trigonal In₂B₂PSb₃ (space group No. 156) by HSE06 → min. optical phonon freq. at Γ (imag. as negative) 31.41 cm^-1
tetragonal Cr₂LaGe₂C (space group No. 123) by HSE06 → DOS near EF (about ±0.4 eV) 0.336 states/eV per atom, spin polarization near EF 43.37 %, maximum local spin moment 2.387 μB
tetragonal ReRb₂CsO₄ (space group No. 82), biaxial ε∥ = +0.8%, (001) plane by PBEsol → strain energy Es 0.436 meV per atom, mean in-plane stress σ∥ (positive = tensile) 0.394 GPa
NaAgCdSiS2Se2 (space group P1) by PBEsol → static dielectric constant ε0 9.3